TmPt4In (F-43m), compare: mixture by BEEF-vdW => DFT formation energy E_form (BEEF-vdW) -0.762 eV per atom, BEEF-vdW ensemble standard deviation of the formation energy 0.083 eV per atom, ensemble error estimate for the energy with respect to the mixture of competing phases 74 meV per atom, fraction of the ensemble in which it is lower in energy than the mixture of competing phases 6 %
Nb2MoGe (P42/mmc), compare: mixture by BEEF-vdW => DFT formation energy E_form (BEEF-vdW) -0.276 eV per atom, BEEF-vdW ensemble standard deviation of the formation energy 0.104 eV per atom, ensemble error estimate for the energy with respect to the mixture of competing phases 39 meV per atom, fraction of the ensemble in which it is lower in energy than the mixture of competing phases 6 %